Relaxed structures from a DFT study of these cases:
- bis(cyclopentadienyl)ruthenium adsorbed on TiN(111), with a full layer of NH in the places of the next N
- the reaction N-H* + RuCp2 → N-Ru(C5H5)* + CpH (RuCp2 = bis(cyclopentadienyl)ruthenium) on TiN(111), with a full layer of NH in the places of the next N

They can include metastable forms and reference structures, such as a clean host or a free molecule. Learned potentials proposed many of the starting structures, and made any amorphous part.

A slab (C10H22N48O12RuTi48), relaxed in r2SCAN+rVV10 with the first 48 atoms held:
141
Lattice="10.3475 0 0 -5.1737 8.9612 0 0 0 30" pbc="T T F"
O 1.725 0 6
O 6.898 0 6
O -0.862 1.494 6
O 4.312 1.494 6
O 1.725 2.987 6
O 6.898 2.987 6
O -0.862 4.481 6
O 4.312 4.481 6
O -3.449 5.974 6
O 1.725 5.974 6
O -0.862 7.468 6
O 4.312 7.468 6
Ti 3.449 0 6.95
Ti 8.623 0 6.95
Ti 0.862 1.494 6.95
Ti 6.036 1.494 6.95
Ti -1.725 2.987 6.95
Ti 3.449 2.987 6.95
Ti 0.862 4.481 6.95
Ti 6.036 4.481 6.95
Ti -1.725 5.974 6.95
Ti 3.449 5.974 6.95
Ti -4.312 7.468 6.95
Ti 0.862 7.468 6.95
N 0 0 8.17
N 5.174 0 8.17
N 2.587 1.494 8.17
N 7.761 1.494 8.17
N 0 2.987 8.17
N 5.174 2.987 8.17
N -2.587 4.481 8.17
N 2.587 4.481 8.17
N 0 5.974 8.17
N 5.174 5.974 8.17
N -2.587 7.468 8.17
N 2.587 7.468 8.17
Ti 1.725 0 9.389
Ti 6.898 0 9.389
Ti -0.862 1.494 9.389
Ti 4.312 1.494 9.389
Ti 1.725 2.987 9.389
Ti 6.898 2.987 9.389
Ti -0.862 4.481 9.389
Ti 4.312 4.481 9.389
Ti -3.449 5.974 9.389
Ti 1.725 5.974 9.389
Ti -0.862 7.468 9.389
Ti 4.312 7.468 9.389
N 3.448 0.001 10.61
N 8.624 0.001 10.609
N 0.862 1.495 10.611
N 6.037 1.495 10.61
N -1.724 2.988 10.613
N 3.449 2.987 10.611
N 0.862 4.48 10.612
N 6.037 4.48 10.611
N -1.724 5.974 10.612
N 3.45 5.974 10.61
N -4.311 7.468 10.611
N 0.863 7.468 10.609
Ti 0 0.002 11.834
Ti 5.17 0.001 11.828
Ti 2.587 1.494 11.835
Ti 7.761 1.493 11.834
Ti 0.003 2.987 11.842
Ti 5.176 2.988 11.834
Ti -2.588 4.483 11.841
Ti 2.587 4.482 11.835
Ti 0.001 5.976 11.834
Ti 5.175 5.974 11.835
Ti -2.586 7.469 11.833
Ti 2.59 7.466 11.828
N 6.898 -0.001 13.043
N 4.31 1.493 13.048
N 1.726 5.973 13.05
N -0.864 7.469 13.05
N 4.312 7.466 13.049
N 1.724 0.002 13.052
N -0.861 1.493 13.055
N 1.723 2.988 13.056
N 6.898 2.988 13.055
N -0.862 4.481 13.056
N 4.314 4.481 13.052
N -3.448 5.973 13.056
Ti 3.453 0.001 14.285
Ti 8.63 -0.001 14.279
Ti 0.862 1.492 14.299
Ti 6.031 1.497 14.276
Ti 3.442 2.989 14.275
Ti 8.62 2.983 14.292
Ti 0.862 4.484 14.295
Ti 6.034 4.479 14.299
Ti -1.722 5.974 14.293
Ti 3.449 5.98 14.285
Ti -4.306 7.463 14.274
Ti 0.868 7.477 14.269
N 7.756 1.487 15.34
N 0.004 5.981 15.346
N 5.178 0.001 15.355
N 2.589 1.492 15.359
N -0.001 2.988 15.362
N 5.17 2.985 15.359
N -2.586 4.48 15.363
N 2.587 4.483 15.36
N 5.172 5.975 15.359
N -2.584 7.468 15.36
N 2.587 7.473 15.355
N 5.175 8.958 15.359
H 7.693 1.388 16.345
H 2.593 1.497 16.374
H -0.039 3.019 16.377
H 5.109 2.964 16.371
H -2.539 4.466 16.377
H 2.65 4.486 16.372
H 5.177 5.982 16.374
H 0.058 6.083 16.351
H -2.61 7.517 16.373
H 2.577 7.475 16.37
H 5.191 8.889 16.371
H 0.011 8.958 16.37
H 9.325 1.489 17.667
H 6.997 2.85 17.698
H 0.798 4.626 17.703
H -1.53 5.988 17.752
C 8.785 1.798 18.551
C 7.548 2.519 18.567
C 0.258 4.924 18.59
C -0.978 5.648 18.616
Ru -1.265 3.705 19.556
C 9.172 1.558 19.905
C 7.174 2.722 19.931
C 0.648 4.671 19.941
C -1.346 5.841 19.983
H -0.289 1.034 20.227
H 6.288 3.231 20.277
H 1.537 4.147 20.255
H -2.226 6.356 20.335
C 8.178 2.129 20.758
C -0.342 5.237 20.801
H 8.182 2.111 21.836
H -0.332 5.215 21.88

A slab (C10H22N48O12RuTi48), relaxed in r2SCAN+rVV10 with the first 48 atoms held:
141
Lattice="10.3475 0 0 -5.1737 8.9612 0 0 0 30" pbc="T T F"
O 1.725 0 6
O 6.898 0 6
O -0.862 1.494 6
O 4.312 1.494 6
O 1.725 2.987 6
O 6.898 2.987 6
O -0.862 4.481 6
O 4.312 4.481 6
O -3.449 5.974 6
O 1.725 5.974 6
O -0.862 7.468 6
O 4.312 7.468 6
Ti 3.449 0 6.95
Ti 8.623 0 6.95
Ti 0.862 1.494 6.95
Ti 6.036 1.494 6.95
Ti -1.725 2.987 6.95
Ti 3.449 2.987 6.95
Ti 0.862 4.481 6.95
Ti 6.036 4.481 6.95
Ti -1.725 5.974 6.95
Ti 3.449 5.974 6.95
Ti -4.312 7.468 6.95
Ti 0.862 7.468 6.95
N 0 0 8.17
N 5.174 0 8.17
N 2.587 1.494 8.17
N 7.761 1.494 8.17
N 0 2.987 8.17
N 5.174 2.987 8.17
N -2.587 4.481 8.17
N 2.587 4.481 8.17
N 0 5.974 8.17
N 5.174 5.974 8.17
N -2.587 7.468 8.17
N 2.587 7.468 8.17
Ti 1.725 0 9.389
Ti 6.898 0 9.389
Ti -0.862 1.494 9.389
Ti 4.312 1.494 9.389
Ti 1.725 2.987 9.389
Ti 6.898 2.987 9.389
Ti -0.862 4.481 9.389
Ti 4.312 4.481 9.389
Ti -3.449 5.974 9.389
Ti 1.725 5.974 9.389
Ti -0.862 7.468 9.389
Ti 4.312 7.468 9.389
N 3.45 0 10.611
N 8.623 0 10.611
N 0.863 1.493 10.61
N 6.036 1.494 10.611
N -1.725 2.987 10.61
N 3.45 2.988 10.611
N 0.863 4.482 10.61
N 6.036 4.481 10.611
N -1.724 5.974 10.611
N 3.45 5.975 10.611
N -4.311 7.468 10.611
N 0.863 7.469 10.611
Ti 0 -0.001 11.834
Ti 5.174 0.001 11.836
Ti 2.589 1.493 11.834
Ti 7.76 1.494 11.833
Ti 0 2.989 11.831
Ti 5.173 2.988 11.836
Ti -2.587 4.481 11.833
Ti 2.588 4.482 11.834
Ti 0.001 5.976 11.834
Ti 5.175 5.975 11.837
Ti -2.586 7.468 11.835
Ti 2.587 7.47 11.836
N 9.484 1.493 13.048
N 1.726 2.987 13.048
N -0.863 4.481 13.049
N 6.898 0 13.054
N 4.312 1.494 13.054
N 6.898 2.987 13.052
N 4.312 4.481 13.054
N -3.449 5.974 13.053
N 1.725 5.975 13.052
N -0.862 7.468 13.053
N 4.312 7.468 13.054
N -3.448 8.96 13.051
Ti 3.45 0.001 14.289
Ti 8.623 0.001 14.287
Ti 0.863 1.497 14.278
Ti 6.038 1.493 14.286
Ti -1.723 2.988 14.28
Ti 3.451 2.988 14.287
Ti 0.862 4.48 14.282
Ti 6.038 4.482 14.287
Ti -1.725 5.974 14.283
Ti 3.45 5.974 14.286
Ti -4.312 7.471 14.288
Ti 0.862 7.466 14.288
N 0.001 2.986 15.341
N 0 0.002 15.353
N 5.174 -0.001 15.359
N 2.587 1.495 15.352
N 7.763 1.495 15.358
N 5.175 2.987 15.359
N -2.585 4.48 15.357
N 2.585 4.48 15.357
N 0 5.971 15.357
N 5.174 5.975 15.359
N -2.587 7.469 15.359
N 2.587 7.467 15.359
H 0.002 0.045 16.366
H 5.175 0.002 16.374
H 2.549 1.512 16.365
H 7.782 1.518 16.372
H 0 2.984 16.354
H 5.178 2.985 16.374
H -2.568 4.47 16.372
H 2.556 4.474 16.371
H -0.004 5.952 16.371
H 5.173 5.975 16.373
H -2.58 7.455 16.373
H 2.588 7.467 16.373
H 1.428 0.516 18.433
C 0.892 1.448 18.536
H 9.097 0.796 18.589
C -0.527 1.597 18.618
C 1.478 2.75 18.598
H 2.533 2.973 18.552
C -0.818 2.991 18.733
C 0.421 3.704 18.721
H -1.802 3.429 18.807
H 0.538 4.776 18.784
Ru 0.381 2.37 20.444
H 2.558 1.294 22.066
H -4.963 8.928 22.097
C 0.336 1.036 22.168
C 1.579 1.739 22.151
H 8.579 1.782 22.337
C -0.712 1.997 22.294
C 1.299 3.134 22.268
H 2.029 3.928 22.287
C -0.117 3.294 22.357
H -0.645 4.23 22.455

A slab (C10H22N48O12RuTi48), relaxed in r2SCAN+rVV10 with the first 48 atoms held:
141
Lattice="10.3475 0 0 -5.1737 8.9612 0 0 0 30" pbc="T T F"
O 1.725 0 6
O 6.898 0 6
O -0.862 1.494 6
O 4.312 1.494 6
O 1.725 2.987 6
O 6.898 2.987 6
O -0.862 4.481 6
O 4.312 4.481 6
O -3.449 5.974 6
O 1.725 5.974 6
O -0.862 7.468 6
O 4.312 7.468 6
Ti 3.449 0 6.95
Ti 8.623 0 6.95
Ti 0.862 1.494 6.95
Ti 6.036 1.494 6.95
Ti -1.725 2.987 6.95
Ti 3.449 2.987 6.95
Ti 0.862 4.481 6.95
Ti 6.036 4.481 6.95
Ti -1.725 5.974 6.95
Ti 3.449 5.974 6.95
Ti -4.312 7.468 6.95
Ti 0.862 7.468 6.95
N 0 0 8.17
N 5.174 0 8.17
N 2.587 1.494 8.17
N 7.761 1.494 8.17
N 0 2.987 8.17
N 5.174 2.987 8.17
N -2.587 4.481 8.17
N 2.587 4.481 8.17
N 0 5.974 8.17
N 5.174 5.974 8.17
N -2.587 7.468 8.17
N 2.587 7.468 8.17
Ti 1.725 0 9.389
Ti 6.898 0 9.389
Ti -0.862 1.494 9.389
Ti 4.312 1.494 9.389
Ti 1.725 2.987 9.389
Ti 6.898 2.987 9.389
Ti -0.862 4.481 9.389
Ti 4.312 4.481 9.389
Ti -3.449 5.974 9.389
Ti 1.725 5.974 9.389
Ti -0.862 7.468 9.389
Ti 4.312 7.468 9.389
N 3.449 0.001 10.611
N 8.624 0.002 10.61
N 0.862 1.495 10.613
N 6.037 1.495 10.61
N -1.723 2.988 10.613
N 3.449 2.987 10.612
N 0.862 4.48 10.613
N 6.037 4.481 10.611
N -1.724 5.973 10.611
N 3.449 5.974 10.609
N -4.31 7.468 10.61
N 0.862 7.468 10.609
Ti 0.002 0 11.834
Ti 5.177 0.002 11.829
Ti 2.586 1.494 11.838
Ti 7.759 1.493 11.835
Ti 0.001 2.989 11.845
Ti 5.174 2.987 11.833
Ti -2.584 4.482 11.84
Ti 2.59 4.482 11.836
Ti -0.001 5.975 11.835
Ti 5.171 5.975 11.83
Ti -2.588 7.47 11.834
Ti 2.587 7.467 11.826
N 6.897 0.002 13.046
N -3.448 5.975 13.05
N 1.725 5.973 13.047
N -0.864 7.467 13.048
N 4.311 7.466 13.046
N 1.723 0.001 13.054
N -0.861 1.495 13.055
N 4.313 1.495 13.05
N 1.724 2.986 13.058
N 6.9 2.985 13.054
N -0.863 4.481 13.062
N 4.31 4.481 13.051
Ti 8.623 0.002 14.266
Ti 0.864 1.486 14.303
Ti 6.033 1.499 14.291
Ti 3.443 2.993 14.29
Ti 8.621 2.987 14.302
Ti 0.859 4.479 14.294
Ti 6.028 4.483 14.273
Ti -1.719 5.97 14.298
Ti 3.45 5.982 14.282
Ti -4.303 7.464 14.281
Ti 0.87 7.477 14.265
Ti -1.719 8.956 14.277
N 2.594 1.492 15.353
N 7.759 1.491 15.358
N 0.001 2.982 15.363
N 5.171 2.989 15.359
N 2.586 4.487 15.359
N 7.752 4.482 15.353
N 0.007 5.982 15.355
N 5.174 5.977 15.356
N -2.583 7.466 15.358
N 2.588 7.471 15.353
N 0.002 8.96 15.355
N 5.171 8.955 15.356
H 7.785 1.432 16.37
H 2.679 1.46 16.362
H 0.027 2.957 16.38
H 5.177 2.997 16.374
H 2.561 4.541 16.371
H 7.656 4.499 16.362
H 5.174 5.977 16.371
H 0.084 6.112 16.358
H -2.585 7.472 16.373
H 2.574 7.474 16.367
H 5.075 8.852 16.36
H -0.004 8.958 16.37
H -0.844 4.693 17.342
H 0.945 1.115 17.505
H 2.62 3.141 18.05
H 7.867 2.747 18.2
C -1.051 4.46 18.376
C 1.204 1.465 18.493
C 2.091 2.548 18.782
C -1.918 3.419 18.831
C -0.516 5.119 19.523
H 0.171 5.952 19.512
Ru 0.105 3.027 19.553
C 0.728 0.943 19.734
H 0.044 0.117 19.851
C 2.161 2.696 20.2
C -1.917 3.435 20.259
H 2.75 3.426 20.733
C -1.05 4.487 20.687
C 1.319 1.703 20.789
H 7.873 2.771 20.902
H -0.838 4.757 21.71
H 1.158 1.553 21.845

A slab (C10H22N48O12RuTi48), relaxed in r2SCAN+rVV10 with the first 48 atoms held:
141
Lattice="10.3475 0 0 -5.1737 8.9612 0 0 0 30" pbc="T T F"
O 1.725 0 6
O 6.898 0 6
O -0.862 1.494 6
O 4.312 1.494 6
O 1.725 2.987 6
O 6.898 2.987 6
O -0.862 4.481 6
O 4.312 4.481 6
O -3.449 5.974 6
O 1.725 5.974 6
O -0.862 7.468 6
O 4.312 7.468 6
Ti 3.449 0 6.95
Ti 8.623 0 6.95
Ti 0.862 1.494 6.95
Ti 6.036 1.494 6.95
Ti -1.725 2.987 6.95
Ti 3.449 2.987 6.95
Ti 0.862 4.481 6.95
Ti 6.036 4.481 6.95
Ti -1.725 5.974 6.95
Ti 3.449 5.974 6.95
Ti -4.312 7.468 6.95
Ti 0.862 7.468 6.95
N 0 0 8.17
N 5.174 0 8.17
N 2.587 1.494 8.17
N 7.761 1.494 8.17
N 0 2.987 8.17
N 5.174 2.987 8.17
N -2.587 4.481 8.17
N 2.587 4.481 8.17
N 0 5.974 8.17
N 5.174 5.974 8.17
N -2.587 7.468 8.17
N 2.587 7.468 8.17
Ti 1.725 0 9.389
Ti 6.898 0 9.389
Ti -0.862 1.494 9.389
Ti 4.312 1.494 9.389
Ti 1.725 2.987 9.389
Ti 6.898 2.987 9.389
Ti -0.862 4.481 9.389
Ti 4.312 4.481 9.389
Ti -3.449 5.974 9.389
Ti 1.725 5.974 9.389
Ti -0.862 7.468 9.389
Ti 4.312 7.468 9.389
N 3.45 0 10.612
N 8.622 0.001 10.61
N 0.863 1.495 10.61
N 6.036 1.493 10.612
N -1.724 2.988 10.611
N 3.45 2.987 10.611
N 0.862 4.482 10.611
N 6.037 4.48 10.61
N -1.723 5.975 10.612
N 3.448 5.974 10.61
N -4.311 7.468 10.61
N 0.861 7.468 10.613
Ti 0.003 0.004 11.828
Ti 5.173 0.003 11.842
Ti 2.587 1.494 11.834
Ti 7.761 1.493 11.835
Ti 0.001 2.989 11.834
Ti 5.174 2.988 11.835
Ti -2.587 4.482 11.833
Ti 2.587 4.482 11.834
Ti -0.001 5.972 11.841
Ti 5.176 5.972 11.828
Ti -2.588 7.468 11.834
Ti 2.588 7.469 11.835
N -0.861 1.494 13.048
N 4.313 4.48 13.049
N -3.449 5.972 13.049
N 4.312 7.468 13.043
N 1.725 0.002 13.05
N 6.898 0.001 13.056
N 4.312 1.492 13.056
N 1.723 2.988 13.052
N 6.897 2.986 13.052
N -0.862 4.483 13.055
N 1.723 5.973 13.055
N -0.863 7.468 13.057
Ti 8.622 0.007 14.279
Ti 0.859 1.492 14.284
Ti 6.04 1.494 14.299
Ti -1.721 2.996 14.273
Ti 3.453 2.98 14.276
Ti 0.866 4.481 14.298
Ti 6.035 4.483 14.284
Ti -1.724 5.978 14.293
Ti 3.45 5.967 14.276
Ti 0.869 7.469 14.293
Ti 6.026 7.468 14.27
Ti -1.727 8.96 14.295
N -2.594 7.467 15.347
N 2.595 7.467 15.339
N 2.584 1.492 15.36
N 7.764 1.497 15.358
N 0 2.985 15.359
N 5.175 2.989 15.36
N -2.588 4.482 15.36
N 2.59 4.478 15.358
N 0.001 5.976 15.363
N 5.169 5.977 15.354
N 0 8.959 15.361
N 5.17 8.959 15.356
H 2.714 7.463 16.344
H 2.547 1.555 16.372
H 7.824 1.557 16.369
H -0.011 2.986 16.374
H 5.171 2.988 16.375
H 2.635 4.443 16.371
H 7.734 4.443 16.373
H -0.002 6.022 16.378
H 5.18 5.986 16.369
H -2.707 7.458 16.353
H -0.015 8.915 16.376
H 5.177 8.953 16.371
H 1.811 8.891 17.602
H -1.833 8.87 17.668
H -1.786 6.177 17.808
H 1.836 6.2 17.769
C 1.822 8.315 18.517
C -1.784 6.855 18.65
C 1.836 6.886 18.604
C -1.804 8.284 18.576
Ru 0.032 7.641 19.56
C 1.83 8.837 19.846
C -1.785 8.794 19.909
C -1.753 6.486 20.03
C 1.856 6.529 19.987
H 6.996 0.921 20.115
H 3.376 0.875 20.189
H -1.735 5.478 20.416
H 1.875 5.525 20.383
C -1.754 7.684 20.808
C 1.851 7.734 20.755
H 1.864 7.8 21.832
H -1.736 7.74 21.885

A slab (C10H22N48O12RuTi48), relaxed in r2SCAN+rVV10 with the first 48 atoms held:
141
Lattice="10.3475 0 0 -5.1737 8.9612 0 0 0 30" pbc="T T F"
O 1.725 0 6
O 6.898 0 6
O -0.862 1.494 6
O 4.312 1.494 6
O 1.725 2.987 6
O 6.898 2.987 6
O -0.862 4.481 6
O 4.312 4.481 6
O -3.449 5.974 6
O 1.725 5.974 6
O -0.862 7.468 6
O 4.312 7.468 6
Ti 3.449 0 6.95
Ti 8.623 0 6.95
Ti 0.862 1.494 6.95
Ti 6.036 1.494 6.95
Ti -1.725 2.987 6.95
Ti 3.449 2.987 6.95
Ti 0.862 4.481 6.95
Ti 6.036 4.481 6.95
Ti -1.725 5.974 6.95
Ti 3.449 5.974 6.95
Ti -4.312 7.468 6.95
Ti 0.862 7.468 6.95
N 0 0 8.17
N 5.174 0 8.17
N 2.587 1.494 8.17
N 7.761 1.494 8.17
N 0 2.987 8.17
N 5.174 2.987 8.17
N -2.587 4.481 8.17
N 2.587 4.481 8.17
N 0 5.974 8.17
N 5.174 5.974 8.17
N -2.587 7.468 8.17
N 2.587 7.468 8.17
Ti 1.725 0 9.389
Ti 6.898 0 9.389
Ti -0.862 1.494 9.389
Ti 4.312 1.494 9.389
Ti 1.725 2.987 9.389
Ti 6.898 2.987 9.389
Ti -0.862 4.481 9.389
Ti 4.312 4.481 9.389
Ti -3.449 5.974 9.389
Ti 1.725 5.974 9.389
Ti -0.862 7.468 9.389
Ti 4.312 7.468 9.389
N 3.45 0.001 10.611
N 8.623 0 10.609
N 0.864 1.495 10.61
N 6.036 1.495 10.612
N -1.725 2.988 10.612
N 3.45 2.988 10.611
N 0.862 4.481 10.611
N 6.037 4.48 10.613
N -1.725 5.974 10.612
N 3.45 5.973 10.61
N -4.31 7.467 10.61
N 0.861 7.468 10.61
Ti 0.003 0.004 11.828
Ti 5.175 0.001 11.833
Ti 2.588 1.496 11.835
Ti 7.762 1.493 11.832
Ti 0.001 2.987 11.833
Ti 5.172 2.986 11.84
Ti -2.584 4.482 11.841
Ti 2.588 4.481 11.835
Ti 0 5.976 11.836
Ti 5.174 5.975 11.835
Ti -2.587 7.468 11.835
Ti 2.584 7.468 11.827
N 1.725 0.002 13.049
N 6.897 -0.001 13.049
N -0.86 1.495 13.048
N 1.723 5.976 13.049
N 4.311 7.469 13.042
N 4.312 1.495 13.056
N 1.727 2.987 13.052
N 6.899 2.987 13.055
N -0.863 4.481 13.055
N 4.311 4.479 13.056
N -3.448 5.974 13.056
N -0.863 7.466 13.053
Ti 3.455 0.008 14.276
Ti 0.863 1.491 14.283
Ti 6.04 1.495 14.29
Ti -1.723 2.985 14.291
Ti 3.449 2.992 14.301
Ti 0.855 4.482 14.276
Ti 6.034 4.487 14.294
Ti -1.726 5.977 14.299
Ti 3.444 5.973 14.276
Ti -4.305 7.471 14.279
Ti 0.866 7.468 14.286
Ti 3.455 8.954 14.268
N 7.764 1.489 15.343
N 5.169 5.983 15.34
N 5.177 0.002 15.36
N 2.585 1.494 15.36
N 0.001 2.986 15.359
N 5.176 2.989 15.362
N -2.587 4.48 15.362
N 2.584 4.484 15.36
N 0.002 5.977 15.36
N -2.586 7.473 15.359
N 2.591 7.469 15.355
N 5.173 8.959 15.353
H 7.819 1.383 16.348
H 5.099 6.075 16.345
H 2.586 1.486 16.375
H 0.066 2.983 16.372
H 5.238 2.987 16.376
H 7.735 4.429 16.376
H 2.52 4.507 16.372
H 0 5.97 16.375
H -2.574 7.538 16.371
H 2.599 7.469 16.37
H -0.027 8.913 16.373
H 5.166 8.952 16.369
H 6.77 5.912 17.625
H 8.596 2.775 17.7
H 4.432 4.575 17.702
H 6.261 1.421 17.769
C 6.238 5.621 18.519
C 6.815 1.772 18.627
C 8.055 2.489 18.591
C 4.998 4.907 18.561
Ru 6.54 3.726 19.549
C 8.45 2.754 19.938
C 4.641 4.724 19.932
C 6.643 5.878 19.865
C 6.447 1.599 19.997
H -1.003 3.273 20.245
H -2.811 6.402 20.168
H 3.756 4.225 20.296
H 5.565 1.092 20.357
C 5.658 5.323 20.738
C 7.457 2.205 20.807
H 5.676 5.354 21.816
H 7.47 2.238 21.885

A slab (C10H22N48O12RuTi48), relaxed in r2SCAN+rVV10 with the first 48 atoms held:
141
Lattice="10.3475 0 0 -5.1737 8.9612 0 0 0 30" pbc="T T F"
O 1.725 0 6
O 6.898 0 6
O -0.862 1.494 6
O 4.312 1.494 6
O 1.725 2.987 6
O 6.898 2.987 6
O -0.862 4.481 6
O 4.312 4.481 6
O -3.449 5.974 6
O 1.725 5.974 6
O -0.862 7.468 6
O 4.312 7.468 6
Ti 3.449 0 6.95
Ti 8.623 0 6.95
Ti 0.862 1.494 6.95
Ti 6.036 1.494 6.95
Ti -1.725 2.987 6.95
Ti 3.449 2.987 6.95
Ti 0.862 4.481 6.95
Ti 6.036 4.481 6.95
Ti -1.725 5.974 6.95
Ti 3.449 5.974 6.95
Ti -4.312 7.468 6.95
Ti 0.862 7.468 6.95
N 0 0 8.17
N 5.174 0 8.17
N 2.587 1.494 8.17
N 7.761 1.494 8.17
N 0 2.987 8.17
N 5.174 2.987 8.17
N -2.587 4.481 8.17
N 2.587 4.481 8.17
N 0 5.974 8.17
N 5.174 5.974 8.17
N -2.587 7.468 8.17
N 2.587 7.468 8.17
Ti 1.725 0 9.389
Ti 6.898 0 9.389
Ti -0.862 1.494 9.389
Ti 4.312 1.494 9.389
Ti 1.725 2.987 9.389
Ti 6.898 2.987 9.389
Ti -0.862 4.481 9.389
Ti 4.312 4.481 9.389
Ti -3.449 5.974 9.389
Ti 1.725 5.974 9.389
Ti -0.862 7.468 9.389
Ti 4.312 7.468 9.389
N 3.449 0.001 10.61
N 8.624 -0.001 10.612
N 0.863 1.493 10.611
N 6.036 1.495 10.611
N -1.725 2.987 10.61
N 3.45 2.989 10.612
N 0.864 4.481 10.609
N 6.035 4.482 10.613
N -1.726 5.975 10.609
N 3.451 5.975 10.613
N -4.312 7.468 10.613
N 0.864 7.468 10.608
Ti 2.589 1.493 11.834
Ti 7.762 1.495 11.833
Ti 0 2.989 11.829
Ti 5.174 2.989 11.839
Ti -2.584 4.48 11.832
Ti 2.586 4.479 11.837
Ti 0 5.975 11.823
Ti 5.173 5.975 11.847
Ti -2.585 7.47 11.834
Ti 2.587 7.471 11.836
Ti 0 8.96 11.828
Ti 5.173 8.96 11.84
N 6.901 0 13.049
N -0.862 4.479 13.045
N 1.725 5.974 13.046
N -0.862 7.47 13.045
N 4.31 1.494 13.051
N 9.483 1.493 13.051
N 1.727 2.987 13.05
N 6.9 2.989 13.053
N 4.311 4.48 13.063
N 6.896 5.974 13.053
N 4.311 7.468 13.063
N -3.448 8.959 13.054
Ti 3.449 0.008 14.286
Ti 0.868 1.504 14.274
Ti 6.039 1.483 14.272
Ti 3.452 2.998 14.301
Ti 8.622 2.979 14.285
Ti 0.852 4.485 14.271
Ti 6.041 4.478 14.301
Ti -1.726 5.974 14.263
Ti 3.455 5.977 14.298
Ti -4.306 7.472 14.303
Ti 0.853 7.464 14.268
Ti 3.452 8.955 14.299
N 0.005 0.009 15.354
N 2.587 1.497 15.36
N 7.76 1.49 15.36
N 0 2.99 15.354
N 5.179 2.98 15.353
N -2.581 4.48 15.354
N 2.579 4.486 15.359
N -0.002 5.974 15.352
N 5.181 5.974 15.365
N -2.58 7.468 15.355
N 2.578 7.464 15.358
N 0 8.959 15.354
H 5.178 0.002 16.368
H 0.048 0.096 16.363
H 2.586 1.497 16.375
H 7.756 1.489 16.375
H 5.228 2.889 16.361
H 0.002 2.986 16.368
H -2.502 4.523 16.364
H 2.443 4.533 16.362
H -0.018 5.977 16.367
H 5.187 5.964 16.383
H -2.507 7.427 16.365
H 2.431 7.433 16.361
H 3.98 4.106 17.509
H 4.017 7.746 17.464
H 6.616 4.117 17.979
H -3.713 7.796 18.028
C 4.439 4.12 18.486
C 4.44 7.749 18.457
C 5.846 4.131 18.736
C 5.838 7.768 18.757
Ru 4.959 5.943 19.562
C 3.768 4.127 19.747
C 3.726 7.733 19.694
H 2.652 7.722 19.807
H 2.699 4.116 19.897
C 6.045 4.148 20.151
C -4.36 7.762 20.178
H 6.997 4.153 20.658
H -3.427 7.78 20.718
C 4.76 4.144 20.775
C 4.681 7.741 20.757
H 4.573 4.152 21.838
H 4.456 7.735 21.812

A slab (C5H16N48O12RuTi48), relaxed in r2SCAN+rVV10 with the first 48 atoms held:
130
Lattice="10.3475 0 0 -5.1737 8.9612 0 0 0 30" pbc="T T F"
O 1.725 0 6
O 6.898 0 6
O -0.862 1.494 6
O 4.312 1.494 6
O 1.725 2.987 6
O 6.898 2.987 6
O -0.862 4.481 6
O 4.312 4.481 6
O -3.449 5.974 6
O 1.725 5.974 6
O -0.862 7.468 6
O 4.312 7.468 6
Ti 3.449 0 6.95
Ti 8.623 0 6.95
Ti 0.862 1.494 6.95
Ti 6.036 1.494 6.95
Ti -1.725 2.987 6.95
Ti 3.449 2.987 6.95
Ti 0.862 4.481 6.95
Ti 6.036 4.481 6.95
Ti -1.725 5.974 6.95
Ti 3.449 5.974 6.95
Ti -4.312 7.468 6.95
Ti 0.862 7.468 6.95
N 0 0 8.17
N 5.174 0 8.17
N 2.587 1.494 8.17
N 7.761 1.494 8.17
N 0 2.987 8.17
N 5.174 2.987 8.17
N -2.587 4.481 8.17
N 2.587 4.481 8.17
N 0 5.974 8.17
N 5.174 5.974 8.17
N -2.587 7.468 8.17
N 2.587 7.468 8.17
Ti 1.725 0 9.389
Ti 6.898 0 9.389
Ti -0.862 1.494 9.389
Ti 4.312 1.494 9.389
Ti 1.725 2.987 9.389
Ti 6.898 2.987 9.389
Ti -0.862 4.481 9.389
Ti 4.312 4.481 9.389
Ti -3.449 5.974 9.389
Ti 1.725 5.974 9.389
Ti -0.862 7.468 9.389
Ti 4.312 7.468 9.389
N 8.627 0.006 10.61
N 0.861 1.496 10.615
N 6.034 1.491 10.607
N 3.442 2.987 10.611
N 8.622 2.985 10.617
N 0.865 4.481 10.617
N 6.037 4.479 10.609
N -1.719 5.966 10.612
N 3.453 5.976 10.607
N -4.308 7.47 10.61
N 0.864 7.466 10.609
N -1.728 8.959 10.61
Ti 2.589 1.484 11.831
Ti 7.741 1.477 11.838
Ti -0.003 2.994 11.847
Ti 5.167 2.98 11.813
Ti -2.584 4.483 11.842
Ti 2.612 4.49 11.838
Ti -0.001 5.976 11.842
Ti 5.181 5.982 11.834
Ti -2.581 7.457 11.822
Ti 2.597 7.472 11.813
Ti -5.165 8.955 11.831
Ti -0.009 8.959 11.835
N 4.311 1.494 13.05
N 6.915 2.98 13.045
N 4.328 4.478 13.048
N -3.44 5.984 13.049
N 1.722 5.956 13.045
N 4.311 7.468 13.049
N 1.719 8.946 13.049
N 1.715 0.016 13.057
N 9.48 1.495 13.05
N 1.725 2.993 13.05
N -0.866 4.488 13.077
N -0.875 7.465 13.05
Ti 6.003 4.471 14.217
Ti 0.89 7.493 14.217
Ti 6.028 1.494 14.276
Ti -1.714 2.977 14.341
Ti 3.451 2.985 14.273
Ti 0.863 4.466 14.345
Ti -1.735 5.995 14.288
Ti 3.454 5.983 14.274
Ti -4.306 7.464 14.283
Ti -1.723 8.956 14.284
Ti 3.451 8.958 14.271
Ti 0.825 1.558 14.367
N 0.01 2.967 15.333
N 2.596 1.495 15.356
N 7.746 1.48 15.357
N 5.183 2.992 15.353
N -2.542 4.483 15.445
N 2.607 4.488 15.354
N 5.189 5.963 15.351
N -2.589 7.471 15.373
N 2.58 7.462 15.353
N 0.003 8.943 15.353
N 5.168 8.953 15.355
N -0.023 5.935 15.45
H 7.133 4.534 16.206
H 0.273 6.548 16.206
H 5.196 0.035 16.367
H 2.602 1.501 16.37
H 7.764 1.48 16.371
H 5.141 2.988 16.367
H 2.586 4.487 16.368
H 5.131 5.969 16.365
H -2.578 7.455 16.388
H 2.606 7.493 16.368
H 5.158 8.934 16.369
Ru -0.765 4.304 16.688
H 0.103 2.019 18.139
C -0.272 3.016 18.318
H 7.854 2.703 18.409
C -1.65 3.378 18.421
C 0.529 4.198 18.431
H 1.607 4.245 18.443
C -1.709 4.808 18.589
C -0.376 5.301 18.58
H -2.604 5.403 18.698
H -0.092 6.341 18.669
